α-cristobalite SiO2(101) with 4.9 single silanols per nm², C atom (in C2H7NOSb; bonded to 3 H and N; C-N 1.46 Å) of the adsorbed product of the step O-Sb(NMe2)2* + H2O → O-Sb(NMe2)(OH)* + HNMe2 (earlier: Sb(NMe2)3 binds at O-H and loses NMe2 as HNMe2), coverage 0.61 per nm² by PBEsol ΔSCF on r2SCAN+rVV10 geometries (remark: its lab check passed, but had no case like this; the product may have lower forms; less sure, as electrons probably drifted into a level that the hole pulls down) -> BE(C 1s) relative to E_vac of the surface prior to adsorption (single-line experimental calibration) 291.47 eV
pristine AlN (10-10) facet, C atom (in C2H6N; bonded to 3 H and N; C-N 1.42 Å) of reacted HfCp(NMe2)3 (split into C9H17HfN2 (on Al and N) and C2H6N (on Al)), surface coverage 0.59 nm⁻² by PBEsol ΔSCF on r2SCAN+rVV10 geometries (remark: its lab check passed, but had no case like this; other products may be lower) -> BE(C 1s) relative to E_vac of the surface prior to adsorption (single-line experimental calibration) 290.42 eV